Simulation summary

## a-InGaZnO4 (cooling rate 270 K/ps), O atom (bonded to 1 In, 1 Ga and 1 Zn; 3.24 Å from the defect) at interstitial H (charge -1; as H on metal; nearest metals Ga at 1.6 Å, Zn at 3.0 Å, In at 3.0 Å, Zn at 3.1 Å and Ga at 3.2 Å)
r2SCAN results
remark: not checked against measurements; a learned potential made the glass; usually not the lowest form at this charge; includes a lasting rearrangement of the glass; without the cell's charged background, about 0.2 eV higher per unit of positive charge; with the core hole its sign may differ
initial-state O 1s binding-energy shift (relative to its element's mean in the defect-free film): 0.08 eV
initial-state O 1s binding-energy shift (relative to the same atom without the defect): 0.07 eV

## gas-phase reaction ZnCl(NHEt) → ZnCl(NH2) + C2H4
transition-state theory on PBE0-D3(BJ) results
remark: not checked against measurements
log10 of the high-pressure rate constant in s⁻¹ (200 °C): -15.6
log10 of the high-pressure rate constant in s⁻¹ (300 °C): -10.5
log10 of the high-pressure rate constant in s⁻¹ (400 °C): -7.0

## o-HfO2(100)/a-SiO2 heterostructure, model's only O atom bonded to two Hf and two Si in the amorphous SiO2 in a stack
PBEsol on HSE06 geometries results
remark: atoms' shifts narrowly missed their lab check; one small model of the interface; includes this model's interface dipole
initial-state O 1s binding-energy shift (relative to the mean line inside the orthorhombic HfO2): 1.44 eV

## reaction of SiF3-OPO(OH)2 (phosphosilicate glass model cluster) with liquid water to break the Si–O bond, associative mechanism, in pure water, 3 extra water molecules treated explicitly
PBE0-D3(BJ)/SMD//B3LYP-D4 results
remark: this method missed its lab check
Gibbs energy of the reactant complex relative to the separated reactants (25 °C): -22.5 kJ/mol
Gibbs energy of the first transition state relative to the separated reactants (Si-O forms, 25 °C): -5.5 kJ/mol
Gibbs energy of the first intermediate relative to the separated reactants (adduct, 25 °C): -30.8 kJ/mol
Gibbs energy of the second transition state relative to the separated reactants (H transfer, 25 °C): -25.9 kJ/mol
Gibbs energy of the second intermediate relative to the separated reactants (adduct, 25 °C): -42.9 kJ/mol
Gibbs energy of the third transition state relative to the separated reactants (Si-O breaks, 25 °C): -22.1 kJ/mol

## hydroxylated (-111) surface of monoclinic HfO2 with 2.3 terminal and 2.3 bridging OH groups per nm², C atom (bonded to 3 H and S) of intact adsorbed MeSO3H, areal coverage of 0.76 per square nanometer
PBEsol ΔSCF on r2SCAN+rVV10 geometries results
remark: its lab check passed, but had no case like this; at best metastable, as a reacted form is lower
core-level C 1s binding energy (from the vacuum level of the adsorbate-free surface, calibrated to one measured line): 292.12 eV

## Ni, substitutional platinum impurity (Pt_Ni)
RPBE results
local moment on the solute: 0.3 μB
change in the total moment from the defect: -0.3 μB

## organosilicate glass (SiCOH) with CH3/Si = 1 (Si22C22O33H66 model), reaction Si-O + HCl → Si-Cl + H-O of one molecule with one Si-O bond, at one 1.64 Å bond picked for a low transition state, with the attacked Si bonded to O at 1.61, O at 1.64, O at 1.64 and C at 1.84 Å, and the leaving O to 2 Si at an angle of 127° to the bond, in the product
r2SCAN+rVV10 results
remark: the glass is a bond-switching model
distance from the attacked Si to the leaving O: 3.76 Å
distance from the attacked Si to the molecule's Cl: 2.08 Å
distance from the molecule's Cl to the transferred H: 2.40 Å
distance from the leaving O to the transferred H: 0.97 Å

## WO2I2_ads on tungsten (110)
optB88-vdW//rev-vdW-DF2 results
remark: the same calculation in rev-vdW-DF2 missed its lab check on binding energies; some starts fell apart, so it may be short-lived
harmonic free energy of adsorption at 10 Pa (200 °C): -3.81 eV
harmonic free energy of adsorption at 10 Pa (300 °C): -3.51 eV
harmonic free energy of adsorption at 10 Pa (400 °C): -3.22 eV

## cubic SrTiO3, magnesium-on-titanium substitution (Mg_Ti)
r2SCAN results
Bader charge of the Mg atom (defect charge 0): 1.75 e
Bader charge of the Mg atom (defect charge -2): 1.75 e

## (0001) surface of β-Si3N4 covered by 6.0 NH2 and 6.0 NH per nm², reaction Hf-N-H* + SiH2I2 → Hf-N-SiH2I* + HI (next cycle's ligand exchange; following N-H* + HfCl4 → N-HfCl3* + HCl and then N-HfCl3* + NH3 → N-HfCl2(NH2)* + HCl and then N-HfCl2(NH2)* + NH3 → N-HfCl(NH2)2* + HCl and then N-HfCl(NH2)2* + NH3 → N-Hf(NH2)3* + HCl; the grafted Hf is bonded to one N and two NH2 of the surface), in-plane supercell area 1.50 nm²
RPBE//r2SCAN+rVV10 results
remark: not checked against measurements
adsorption energy before reaction (negative if bound): -0.68 eV
reaction energy (from the separated reactants to the separated products): 0.16 eV
reaction energy (from the separated reactants to the adsorbed products, before desorption): -1.19 eV
desorption energy of the gaseous product: 1.35 eV

## Li and P co-doped wurtzite AlN (16.7% and 16.7% of cation sites, respectively), zero stress, one Al32Li8P8N48 special quasirandom structure (SQS)
r2SCAN+rVV10 results
density: 3.124 g/cm³
effective polar phonon frequency (perpendicular to c): 527 cm-1
effective polar phonon frequency (along c): 520 cm-1

## clean Cu(111), reaction Hf(NMe2)4 → Hf(NMe2)3* + NMe2* (Hf(NMe2)4 = tetrakis(dimethylamido)hafnium) at a full inhibitor layer of iodoethane (bound by EtI → C2H5* + I*; 2.7 per nm²), in-plane cell area 1.48 nm²
r2SCAN+rVV10 results
remark: not checked against measurements; the inhibitors move aside, over an unknown barrier
reaction energy (from the separated reactants to the adsorbed products): 0.13 eV

## hydrogen-terminated silicon (111) surface with a single hydrogen atom on every outermost silicon atom, ordered monolayer of the alkene C13H26 (Si-H* + R-CH=CH2 → Si-CH2CH2R*, R = undecyl), coverage 5.21 molecules nm⁻², 2 per surface cell
rev-vdW-DF2 results
remark: not checked against measurements
reaction energy per molecule (from the uncoated surface and the gas, negative if favourable): -1.64 eV
reaction energy per area (from the uncoated surface and the gas, negative if favourable): -8.6 eV/nm²

## OH-terminated a-MoO3 (4.1 OH/nm²) as a model for molybdenum native oxide, reaction O-H* + Ru(acac)2(CO)2 → O-Ru(acac)(CO)2* + Hacac (Ru(acac)2(CO)2 = bis(acetylacetonato)dicarbonylruthenium), in-plane cell area 1.46 nm²
rev-vdW-DF2//r2SCAN+rVV10 results
remark: not checked against measurements; one patch of a glass that a learned potential made
reaction energy (from the separated reactants to the separated products): -0.52 eV

## isolated neutral Sb–Hg atom pair, lowest potential curve found, separated-atom asymptote set to zero
scalar-relativistic PBE0 results
remark: not checked against measurements
interaction energy (0.9 Å apart): 542.3 eV
interaction energy (1 Å apart): 346.5 eV
interaction energy (1.1 Å apart): 223.3 eV
interaction energy (1.2 Å apart): 145.0 eV
interaction energy (1.3 Å apart): 94.07 eV
interaction energy (1.4 Å apart): 61.25 eV

## perovskite SrTiO3 with 2 Al substituting for Ti and 1 O vacancy per 8 formula units, lowest arrangement found, stress-free, space group Amm2, pseudocubic axes a ≤ b ≤ c
LDA results
remark: the same calculation in r2SCAN+rVV10 missed its lab check; the cell is polar, so this may be a frozen ferroelectric's response; omits the quantum motion that keeps real SrTiO3 non-polar
soft-mode frequency along a: 156 cm-1
soft-mode frequency along b: 156 cm-1
soft-mode frequency along c: 78 cm-1
soft-mode share of the ionic permittivity along a: 0.24
soft-mode share of the ionic permittivity along b: 0.24
soft-mode share of the ionic permittivity along c: 0.69

## clean Mo(110), reaction Mo(PhEt)2 → C16H19Mo* + H* (by C-H scission; Mo(PhEt)2 = bis(ethylbenzene)molybdenum) at a full inhibitor layer of bis(dimethylamino)dimethylsilane (bound by SiMe2(NMe2)2 → SiC6H17N2* + ½ H2; 2.0 per nm²), in-plane cell area 1.54 nm²
r2SCAN+rVV10 results
remark: the inhibitors move aside, over an unknown barrier
reacting C-H distance at the transition state: 1.57 Å
reacting H-Mo distance at the transition state: 1.83 Å
reacting C-Mo distance at the transition state: 3.53 Å

## α-quartz SiO2, selenium-on-oxygen substitution (Se_O), charge -1, spin 1/2, about C1 symmetry, nucleus: O with 2 Si at 1.58 to 1.67 Å, 1.67 Å from the atom with the most spin
DD-PBE0 on HSE06 geometries results
remark: this charge is never the stable one
isotropic ¹⁷O hyperfine coupling a: -20.3 MHz
axial ¹⁷O hyperfine coupling b (A∥ = a + 2b): -1.63 MHz
quadrupole coupling eQVzz/h of ¹⁷O: -5.56 MHz
net spin on the atom (in its Voronoi cell): 0.013 electrons

## an isolated pair of neutral Se and Mo atoms, lowest electronic state found, positive if the Mo end is positive
scalar-relativistic r2SCAN results
dipole moment (0.3 Å apart): -3.87 D
dipole moment (0.35 Å apart): 1.10 D
dipole moment (0.4 Å apart): 0.66 D
dipole moment (0.45 Å apart): -0.20 D
dipole moment (0.5 Å apart): -1.19 D
dipole moment (0.6 Å apart): -2.82 D

## bromellite (BeO), zirconium-on-beryllium substitution (Zr_Be)
r2SCAN with HSE06 band edges results
remark: an unsure finite-size correction; such peaks were too low in GaN
emission peak if radiative (hole capture at charge +1): 4.06 eV

## cubic CeO2, arsenic-on-cerium substitution (As_Ce), using elemental reference phases for the atomic chemical potentials
r2SCAN with HSE06 band edges results
remark: not checked against measurements
formation energy with Fermi level in mid gap: 8.05 eV
most stable charge with Fermi level in mid gap: 1 e

## HF2⁻-induced splitting of the Si–N bond of the water-solvated silicon nitride cluster Si(NH2)2F-NHSiH3, with 4 extra explicit water molecules and 1 M etchant, via an associative route
LC-ωPBE-D3(BJ)/SMD//B3LYP-D4 results
remark: this method missed its lab check
Gibbs energy of the product complex relative to the separated reactants (25 °C): -50.9 kJ/mol

## a single Ir adatom at a B step (with a triangular microfacet), with Zn in every second site of its edge, of Ir(111)
transition-state theory on PBEsol with r2SCAN+rVV10's prefactor results
remark: the same calculation in r2SCAN+rVV10 missed its lab check on barriers; the adatom is metastable, as it's lower once it enters or rearranges the surface; the added element's arrangement is assumed
rate per path of hopping on the terrace (25 °C): 200000 s⁻¹
rate per path of hopping on the terrace (100 °C): 5.3e+06 s⁻¹
rate per path of hopping on the terrace (250 °C): 2.2e+08 s⁻¹
rate per path of hopping on the terrace (400 °C): 1.7e+09 s⁻¹

## solid C10H24Cl2GeN6 (SMILES CN(C)C(=[N][Ge]([Cl])([Cl])[N]=C(N(C)C)N(C)C)N(C)C), molecular solid, P21/c, 4 f.u. per primitive cell
r2SCAN-D4//rev-vdW-DF2 results
remark: the same calculation in rev-vdW-DF2 missed its lab check on differences between like compounds
static sublimation energy (no vibrations): 127.7 kJ/mol
sublimation enthalpy at 298 K (estimated as the static energy minus 2RT): 122.8 kJ/mol
D4 dispersion part of the static sublimation energy: 73.2 kJ/mol

## anatase TiO2, (001) film strained 50% of the way to the lattice of SrRuO3, space group I41/amd, the ideal anatase cell's axes a ≤ b
r2SCAN+rVV10 results
remark: this method missed its lab check; r2SCAN+rVV10 missed a lab check of how strain shifts anatase's soft mode
soft-mode frequency along a: 187 cm-1
soft-mode frequency along b: 187 cm-1
soft-mode frequency along c: 356 cm-1
soft-mode share of the ionic permittivity along a: 0.94
soft-mode share of the ionic permittivity along b: 0.94
soft-mode share of the ionic permittivity along c: 1

## electron-impact fragmentation of MoF3 gas into the cation MoF2⁺ and the atomic anion F⁻
PBE0-D3(BJ)//ωB97X-D3(BJ) results
remark: not checked against measurements
thermochemical threshold energy at 0 K: 10.89 eV

## lone gold atom on a free-standing one-layer 1T-PtSe2 membrane with one missing Se atom in the top face
r2SCAN+rVV10 results
remark: this method missed its lab check
binding energy (at its deepest site, against the free atom, positive if bound): 3.63 eV
energy relative to the free atom (at the transition state for passing through): -1.06 eV
energy relative to bulk Au (at its deepest site): 0.19 eV
energy relative to bulk Au (at the transition state for passing through): 2.75 eV
energy relative to an adatom on the pristine sheet (at its deepest site): -2.09 eV
energy relative to an adatom on the pristine sheet (at the transition state for passing through): 0.47 eV

## wurtzite ZnO [P63mc], Ni migration by the vacancy mechanism, path: the lowest for long-range travel within one plane, on Zn's site, paired with a vacancy of Zn, charge -2
r2SCAN results
remark: a rival form or path lies close; not checked against measurements
migration volume (positive if pressure raises the barrier): -5.9 Å³

## amorphous indium gallium oxide with an atomic In:Ga ratio of 3:1, In atom (neighbours O at 2.06, 2.09, 2.09 and 2.10 Å; nearest metal Ga at 3.18 Å; 2.3 Å from the defect) at an O vacancy (charge +1; the missing O was bonded to 4 In; nearest metals In at 2.0 Å, In at 2.3 Å, In at 2.6 Å, In at 3.4 Å and In at 3.9 Å)
HSE06 on r2SCAN geometries results
remark: a learned potential made the glass; it may ionize in a larger cell; this form is never the stable one in HSE06
net s spin on the atom (in its PAW sphere): 0.021 electrons
net p spin on the atom (in its PAW sphere): 0.014 electrons
net d spin on the atom (in its PAW sphere): 0.006 electrons

## Ru(0001) surface with a monolayer of hydrogen adsorbed at fcc hollow sites, surface Ru atom (bonded to 2 H and 9 Ru, and to O of the adsorbate; level with the adsorbate-free surface's top heavy atom; one of 3 alike) beside reacted O2 (turned into HO2 (with H from the slab, on Ru)), areal coverage of 0.99 per square nanometer
r2SCAN ΔSCF on r2SCAN+rVV10 geometries results
remark: other products may be lower
core-level Ru 3d5/2 binding energy (from the Fermi level, calibrated to one measured line): 280.00 eV
core-level Ru 3d5/2 binding-energy shift (relative to the substrate's own line): 0.01 eV
initial-state part of the Ru 3d5/2 shift (relative to the substrate's own line): 0.05 eV
final-state (screening) part of the Ru 3d5/2 shift (relative to the substrate's own line): -0.04 eV

## vacuum-separated Hf0.5Zr0.5O2 (111) slab containing 5 cation planes and constructed from the nonpolar orthorhombic structure (space group Pbcn), uncapped, strained +1.5% along both in-plane axes, Hf and Zr each occupying every other cation plane, face indexed on a 4.9 × 5.7 × 5.2 Å lattice
r2SCAN+rVV10 results
remark: not checked against measurements
effective coordination number in cation layer 1 (counted from the face with the higher vacuum level): 4.8
effective coordination number in cation layer 2 (counted from the face with the higher vacuum level): 5.8
effective coordination number in cation layer 3 (counted from the face with the higher vacuum level): 5.8
effective coordination number in cation layer 4 (counted from the face with the higher vacuum level): 5.8
effective coordination number in cation layer 5 (counted from the face with the higher vacuum level): 4.8

## amorphous In-Ga-Zn oxide (In:Ga:Zn = 4:1:1), O atom (bonded to 4 In; 2.63 Å from the defect) at interstitial H (charge +1; as a hydroxyl; nearest metals In at 2.4 Å, In at 2.8 Å, In at 2.8 Å, In at 2.9 Å and Ga at 3.0 Å)
LAK on r2SCAN geometries results
remark: such values missed their lab check; a learned potential made the glass
quadrupole coupling C_Q of ¹⁷O: -1.53 MHz